DFT results

ferroelectric orthorhombic HfO₂, H–vacancy defect pair (Hᵢ–v_Hf) by r2SCAN meta-GGA (remark: v_Hf–H_i(-5) may not be converged; v_Hf(-4) may not be converged; v_Hf can rearrange into a lower defect) -> complex binding energy ((v_Hf–Hᵢ) (q = -5) from v_Hf (q = -4) + Hᵢ (q = -1), positive means attraction) 0.18 eV
monoclinic ZrO2 in P21/c, Si on Zr's site next to Y on Zr's site by HSE06 hybrid DFT -> complex binding energy ((Si_Zr–Y_Zr) (q = 0) from Si_Zr (q = +1) + Y_Zr (q = -1), positive means attraction) 0.52 eV, complex binding energy ((Si_Zr–Y_Zr) (q = -1) from Si_Zr (q = 0) + Y_Zr (q = -1), positive means attraction) 0.45 eV
wurtzite GaN in P63mc, C on Ga's site next to Sn on Ga's site by HSE06 hybrid DFT -> complex binding energy (Fermi energy at the valence band edge, positive means attraction) -0.50 eV, complex binding energy (Fermi energy at mid-gap, positive means attraction) -0.34 eV, complex binding energy (Fermi energy at the conduction band edge, positive means attraction) 1.71 eV, complex binding energy (neutral defects, positive means attraction) 1.71 eV
α-Al₂O₃, N–Ga defect pair (NO–GaAl) by r2SCAN meta-GGA -> complex binding energy ((Ga_Al–N_O) (q = +3) from Ga_Al (q = 0) + N_O (q = +3), positive means attraction) 0.21 eV, complex binding energy ((Ga_Al–N_O) (q = +2) from Ga_Al (q = 0) + N_O (q = +2), positive means attraction) 0.21 eV, complex binding energy ((Ga_Al–N_O) (q = +1) from Ga_Al (q = 0) + N_O (q = +1), positive means attraction) 0.17 eV, complex binding energy ((Ga_Al–N_O) (q = 0) from Ga_Al (q = 0) + N_O (q = 0), positive means attraction) 0.12 eV, complex binding energy ((Ga_Al–N_O) (q = -1) from Ga_Al (q = 0) + N_O (q = -1), positive means attraction) 0.34 eV